Simulation summary

Calculations on ZrAgTlTeSeS (space group P2_1/m) with r2SCAN+rVV10 yield a Tl 6s PDOS at E_F (states/eV/Tl atom) of 0.001, a Tl 6p PDOS at E_F (states/eV/Tl atom) of 0.002, an Ag 4d PDOS at E_F (states/eV/Ag atom) of 0.006, a Zr 4d PDOS at E_F (states/eV/Zr atom) of 0.14, a Te 5s PDOS at E_F (states/eV/Te atom) of 0.001 and a Te 5p PDOS at E_F (states/eV/Te atom) of 0.041.
With r2SCAN meta-GGA, we obtain for InAu4Sb (space group P2/c) an Au 5d PDOS at E_F (states/eV/Au atom) of 0.10, an In 5s PDOS at E_F (states/eV/In atom) of 0.13, an In 5p PDOS at E_F (states/eV/In atom) of 0.38, a Sb 5s PDOS at E_F (states/eV/Sb atom) of 0.045 and a Sb 5p PDOS at E_F (states/eV/Sb atom) of 0.64.
Calculations on Mg7In4 (space group P-6m2) with r2SCAN meta-GGA yield an In 5s PDOS at E_F (states/eV/In atom) of 0.059 and an In 5p PDOS at E_F (states/eV/In atom) of 0.44.
With r2SCAN meta-GGA, we obtain for Au3Y2Si2 (space group C2/m) an Y 4d PDOS at E_F (states/eV/Y atom) of 0.44, an Au 5d PDOS at E_F (states/eV/Au atom) of 0.080 and a Si 3p PDOS at E_F (states/eV/Si atom) of 0.22.
Calculations on La3Y4In4 (space group Immm) with r2SCAN meta-GGA yield a La 5d PDOS at E_F (states/eV/La atom) of 0.69, a La 4f PDOS at E_F (states/eV/La atom) of 0.075, an Y 4d PDOS at E_F (states/eV/Y atom) of 0.83, an In 5s PDOS at E_F (states/eV/In atom) of 0.018 and an In 5p PDOS at E_F (states/eV/In atom) of 0.23.
Calculations on AlCo5Zr2B2 (space group P4/mbm) with r2SCAN meta-GGA yield a Zr 4d PDOS at E_F (states/eV/Zr atom) of 0.43, a Co 3d PDOS at E_F (states/eV/Co atom) of 0.35, an Al 3p PDOS at E_F (states/eV/Al atom) of 0.10 and a B 2p PDOS at E_F (states/eV/B atom) of 0.12.
Calculations on SnAuTi4C2 (space group P-6m2) with r2SCAN meta-GGA yield a Ti 3d PDOS at E_F (states/eV/Ti atom) of 0.99, an Au 5d PDOS at E_F (states/eV/Au atom) of 0.11, a Sn 5s PDOS at E_F (states/eV/Sn atom) of 0.017, a Sn 5p PDOS at E_F (states/eV/Sn atom) of 0.13 and a C 2p PDOS at E_F (states/eV/C atom) of 0.092.
With r2SCAN meta-GGA, we obtain for Rh4ScSr2As3 (space group P-4m2) a Sr 4d PDOS at E_F (states/eV/Sr atom) of 0.29, a Sc 3d PDOS at E_F (states/eV/Sc atom) of 0.41, a Rh 4d PDOS at E_F (states/eV/Rh atom) of 0.38, an As 4s PDOS at E_F (states/eV/As atom) of 0.028 and an As 4p PDOS at E_F (states/eV/As atom) of 0.29.
Calculations on U3Ce2O10 (space group P-1) with r2SCAN+U yield a Ce 5d PDOS at E_F (states/eV/Ce atom) of 0.007, a Ce 4f PDOS at E_F (states/eV/Ce atom) of 2.66, a U 6d PDOS at E_F (states/eV/U atom) of 0.011, a U 5f PDOS at E_F (states/eV/U atom) of 0.27 and an O 2p PDOS at E_F (states/eV/O atom) of 0.025.
With r2SCAN meta-GGA, we obtain for AuPd2Mg5 (space group Pbam) a Pd 4d PDOS at E_F (states/eV/Pd atom) of 0.12 and an Au 5d PDOS at E_F (states/eV/Au atom) of 0.044.
With r2SCAN+rVV10, we obtain for ZnLa5Se4 (space group I4/mmm) a La 5d PDOS at E_F (states/eV/La atom) of 0.91, a La 4f PDOS at E_F (states/eV/La atom) of 0.14, a Zn 3d PDOS at E_F (states/eV/Zn atom) of 0.011 and a Se 4p PDOS at E_F (states/eV/Se atom) of 0.051.
With r2SCAN meta-GGA, we obtain for AuRh4Sc5 (space group P4/mmm) a Sc 3d PDOS at E_F (states/eV/Sc atom) of 0.32, a Rh 4d PDOS at E_F (states/eV/Rh atom) of 0.18 and an Au 5d PDOS at E_F (states/eV/Au atom) of 0.096.